According to SevenNet-l3i5+D3(BJ) (machine-learned potential), triclinic HfZrSi2N4O2 (P1) has a lowest optical phonon at the zone centre (negative if imaginary) of 127.9 cm⁻¹. According to PET-MAD-S 1.6 (machine-learned potential), rhombohedral Ge9Sn (R3m) has a formation energy of 0.03 eV/atom.